{"compound": "Mn3Ga", "space_group": "Pm-3m", "method": "DFT-PBEsol", "ρ [g cm⁻³]": 8.371, "average nearest-neighbor distance ⟨dNN⟩ [Å]": 2.543, "lattice parameter a [Å]": 3.597, "avg. NN distance at the Mn site (12 neighbors) [Å]": 2.543, "observed": "Mn3Ga (tetragonal, I4/mmm): density 7184 kg/m³ (300 K, from X-ray cell)"}